Calculated properties

## zinc-blende GaP, gallium-on-phosphorus antisite (Ga_P), M_tot = 2 μ_B at q = 0, M_tot = 1 μ_B at q = -1
DD-r2SCAN + one-dimensional multiphonon theory with HSE06 coupling results
remark: the spin is unsure; the carrier changes its orbital on the way; from an extrapolated curve; other routes probably dominate; such values missed their lab check badly, and real capture can be far faster
direct multiphonon capture cross-section at 300 K (hole capture at charge -1): 4.7e-19 cm²

## zinc-blende GaAs (F-43m), Mg on Ga's site next to interstitial H, charge -1, spin 1/2, about Cs symmetry, nucleus: Ga with 4 As at 2.41 to 2.47 Å, 4.86 Å from the atom with the most spin
DD-PBE0 on HSE06 geometries results
remark: this charge is never the stable one; not fully relaxed
net spin on the atom (in its Voronoi cell): 0.027 electrons

## Hf0.5Zr0.5O2:(Mg,W) in the polar Pca2₁ phase, on 6.25% and 6.25% of cation sites respectively, σ = 0, Hf14Zr14Mg2W2O64 SQS (one configuration), homogeneous P reversal through P4_2/nmc
DFT-PBEsol results
remark: not checked against measurements; the tetragonal structure is distorted
switching barrier: 43.4 meV per formula unit
energy of the reversed state relative to the start, with the dopants left in place: -3.0 meV per formula unit
spontaneous polarization (half the charge switched along c): 53.5 μC/cm²

## monoclinic HfO2 (P21/c), indium–niobium complex (In_Hf–Nb_Hf), M_tot = 1 μ_B at q = +1, M_tot = 0 μ_B at q = 0
DD-r2SCAN results
remark: the host itself traps this carrier about as well
transition level above valence band (+1/0): 0.89 eV
transition level below conduction band (+1/0): 5.69 eV

## NiAl3 (Pnma), cementite structure with lattice parameters c < a < b, uniaxial tensile stress in the [001] direction, transverse stresses relaxed
DFT-r2SCAN results
true tensile stress (at 1% tensile strain): 1.52 GPa
true tensile stress (at 2.5% tensile strain): 3.60 GPa
true tensile stress (at 5% tensile strain): 6.61 GPa
true tensile stress (at 7.5% tensile strain): 9.22 GPa
true tensile stress (at 10% tensile strain): 10.3 GPa
true tensile stress (at 12.5% tensile strain): 11.0 GPa

## H-terminated Ge(110) with one H per top-layer Ge atom, etch step (*Ge)GeH3 + H(g) → *Ge• + GeH4(g) (H• breaking the last Ge-Ge back bond; once the site has reacted with 2 H2), cell area 1.36 nm²
r2SCAN+rVV10 results
remark: not checked against measurements
reaction energy (from the separated reactants to the separated products): -1.87 eV
reaction energy (from the separated reactants to the adsorbed products, before desorption): -2.12 eV
desorption energy of the gaseous product: 0.25 eV

## amorphous In-Ga-O with In:Ga = 1:1, O atom (bonded to 2 In and 2 Ga at 1.94 to 2.24 Å), no defects, quench #5
DFT-r2SCAN results
remark: such values missed their lab check; a learned potential made the glass
quadrupole coupling C_Q of ¹⁷O: 3.40 MHz
field-gradient asymmetry η: 0.51

## the gas-phase oxygen transfer Mo(CH2CHCHCH2)2 + N2O → MoO(CH2CHCHCH2)2 + N2
r2SCAN-D4//ωB97X-D3(BJ) results
remark: the same calculation in ωB97M-V missed its lab check on activation energies; a far lower saddle may exist
activation enthalpy at 298 K (from separated reactants, triplet path): -49.3 kJ/mol

## TaC (Fm-3m), phosphorus in an interstitial position (P_i), kick-out configuration with P on the C site, in equilibrium with 1 bar P2, provided no compound precipitates
PBEsol on rescaled r2SCAN geometries results
remark: not checked against measurements; the small cell strains the interstitial, raising its energy
log10 of the solubility in P atoms per host atom (100 °C): -83.3
log10 of the solubility in P atoms per host atom (400 °C): -47.9
log10 of the solubility in P atoms per host atom (800 °C): -31.5

## cleavage of the Ta–O bond by the oxygen atom of NH2OH in a TaO(OH)2-OTaO(OH)2 cluster representing Ta2O5 in water, plus 3 explicit H2O, etchant conc. 1 M, route beginning with attachment of the incoming group to the metal
ωB97M-V/C-PCM//B3LYP-D4 results
remark: this method missed its lab check; includes the metal's uptake of water; the metal may hold too few waters; forms with a further bridge, which can be much lower, were left out
Gibbs energy of the reactant complex relative to the separated reactants (25 °C): -115.3 kJ/mol
Gibbs energy of the first transition state relative to the separated reactants (Ta-O forms and H transfer, 25 °C): -110.9 kJ/mol
Gibbs energy of the first intermediate relative to the separated reactants (with the bond whole and a new group other than water on the metal, 25 °C): -163.3 kJ/mol
Gibbs energy of the second transition state relative to the separated reactants (H transfer, 25 °C): -121.9 kJ/mol
Gibbs energy of the second intermediate relative to the separated reactants (with the bond whole and a new group other than water on the metal, 25 °C): -124.2 kJ/mol
Gibbs energy of the third transition state relative to the separated reactants (Ta-O breaks, 25 °C): -88.8 kJ/mol

## 4H-polytype SiC(0001) with an OH on every top-layer Si, reaction O-H* + Ti(NMe2)4 → O-Ti(NMe2)3* + HNMe2 (first ligand exchange), surface supercell of 0.98 nm²
HSE06-D3(BJ)//r2SCAN+rVV10 results
remark: r2SCAN+rVV10 missed its lab check on barriers; on the hexagonally stacked one of this polytype's two terraces
activation barrier (from the adsorbed state): 0.23 eV
transition-state energy (relative to the separated reactants): -0.51 eV
reverse barrier (from the adsorbed products): 0.17 eV

## titanium substituted for nickel at the (101) twin boundary in MnP-structured NiSi, solute coverage 0.99 atoms/nm²
DFT-r2SCAN results
remark: a lower structure may exist
shortest Ti-Ni distance: 2.50 Å
shortest Ti-Si distance: 2.55 Å
Bader charge of the Ti solute: 1.45 e
expansion normal to the boundary, relative to the clean one: 0.08 Å

## zinc-blende InP (F-43m), carbon–carbon complex (C_P–C_P), lowest-energy configuration for each charge state
DFT-HSE06 results
remark: the pair may not be bound
transition level above valence band (+2/-2): 0.80 eV
pressure coefficient of the transition level's height above the valence band (+2/-2): -62 meV/GPa
pressure coefficient of the transition level's depth below the conduction band (+2/-2): 150 meV/GPa

## α-cristobalite SiO2(101) surface with 4.9 single silanol groups per nm², N atom (in C8H21HfN2S; bonded to 2 C and Hf; one of 2 alike) of the adsorbed product of the step O-Hf(NEt2)3* + H2S → O-Hf(NEt2)2(SH)* + HNEt2 (earlier: Hf(NEt2)4 binds at O-H and loses NEt2 as HNEt2), at a coverage of 0.61/nm²
r2SCAN ΔSCF on r2SCAN+rVV10 geometries results
remark: its lab check passed, but had no case like this; the product may have lower forms
core-level N 1s binding energy (from the vacuum level of the adsorbate-free surface, calibrated to one measured line): 402.59 eV

## gas-phase reaction Si(OCH3)3(CH2CH2CH3) + cyclo[NHSiH2NHSiH2] → Si(OCH3)2(CH2CH2CH3)(NHSiH2NHSiH2OCH3), second reactant: a molecular model of a silazane ring of two Si; surface modeled: silicon nitride
PBE0-D3(BJ)//ωB97X-D3(BJ) results
remark: not checked against measurements; a structure keeps a stray imaginary mode; a lower saddle may exist
transition-state enthalpy at 298 K (relative to the separated reactants, singlet path, step 1 of 2): 17.4 kJ/mol

## HfZrO4 (Pc), vacancy of O next to a vacancy of Zr, on the O site with 1 Hf + 2 Zr neighbours at a mean 2.11 Å, net spin 1 μB at charge +1 and 0 μB at charge 0, in a metastable form at charge +1
HISS results
remark: such barriers missed their lab check, and real ones can be far lower
classical capture barrier from the configuration-coordinate curves (electron capture at charge +1): 2.08 eV
Marcus capture barrier (electron capture at charge +1): 2.09 eV

## wurtzite GaN (P63mc), Al on Ga's site next to Li on Ga's site, charge 0, spin 1, about C1 symmetry, nucleus: Ga with 4 N at 1.92 to 1.96 Å, 1.96 Å from the atom with the most spin
PBEsol on HSE06 geometries results
quadrupole coupling eQVzz/h of ⁶⁹Ga: 9.58 MHz
net spin on the atom (in its Voronoi cell): 0.001 electrons

## bond-breaking step MoOF4* → MoF4* + O* on boron-precovered molybdenum (110), 23.2 B nm⁻², A = 1.12 nm²
rev-vdW-DF2 results
remark: DFT didn't follow the whole path
Mo-O distance in the transition state (breaking bond): 2.85 Å
magnitude of the transition state's imaginary frequency (rigid slab): 54 cm-1
net Bader charge on the adsorbate in the transition state: -1.10 e

## Ta2AlC (P63/mmc), vacancy-mediated migration of scandium, begun from Sc on an Al site and an Al vacancy, lowest pair configuration with Sc relocated to an Ta site
PBEsol on r2SCAN geometries results
remark: not checked against measurements; activation energies built on it missed their lab check
migration barrier (within the (001) plane): 0.98 eV
top of the highest hop in which the guest moves (above the lowest guest-vacancy pair): 0.98 eV

## reaction AlH3(N(CH3)3)* → AlH2(N(CH3)3)* + H* on Al-terminated Al3Ti(110) precovered with 6.4 I per nm², A = 1.4 nm²
harmonic transition-state theory on RPBE//rev-vdW-DF2 results
remark: the layer has a lower arrangement that the search missed; any barrier to entering the layer is left out; may be too fast, as any rise to the separated fragments isn't counted
log10 of the reaction probability per collision from the gas (300 °C, if the layer doesn't block it): -8.8

## a-In–Ga–Zn–O with cation ratio In:Ga:Zn = 2:3:1, Ga atom (bonded to 4 O; 2.80 Å from the defect) at an O vacancy (charge 0; the missing O was bonded to 3 In and 1 Ga; nearest metals In at 1.7 Å, In at 2.3 Å, Ga at 2.5 Å, Ga at 2.8 Å and In at 2.8 Å)
LAK on r2SCAN geometries results
remark: such values missed their lab check; a learned potential made the glass; the sign means little, as η is near 1
quadrupole coupling C_Q of ⁷¹Ga: 20.3 MHz

## In/Ni(100), single adatom at a close-packed step
transition-state theory on RPBE results
remark: the same calculation in r2SCAN+rVV10 missed its lab check on barriers
rate per path of hopping along the step's foot (25 °C): 1.6e+09 s⁻¹
rate per path of hopping along the step's foot (100 °C): 6.4e+09 s⁻¹
rate per path of hopping along the step's foot (250 °C): 3.2e+10 s⁻¹
rate per path of hopping along the step's foot (400 °C): 7.9e+10 s⁻¹

## bare amorphous Al2O3, etch step (*Cl)(*O)(*OH)2AlCl2 → the surface without it + AlCl3(g) (AlCl3 leaving; once the site has reacted with 3 HCl), at the Al that starts bonded to O at 1.87, O at 1.94, O at 1.99, Cl at 2.25, Cl at 2.35 and Cl at 2.43 Å, whose 1.94 Å bond breaks, whose 1.87 Å bond breaks, whose 1.99 Å bond breaks, 1.11 nm² cell
rev-vdW-DF2//r2SCAN+rVV10 results
remark: not checked against measurements; it's only for a move to another site; one patch of a glass that a learned potential made
reaction energy (to the adsorbed products, before desorption): 0.20 eV

## rutile (TiO2), osmium substitutional on titanium (Os_Ti), M_tot = 2 μ_B at q = +2, M_tot = 3 μ_B at q = +1
HISS results
remark: depends on the cell's size; such values missed their lab check
vertical emission energy if radiative (electron capture at charge +2): 1.72 eV
vertical photoionization energy (electron release from charge +1): 3.63 eV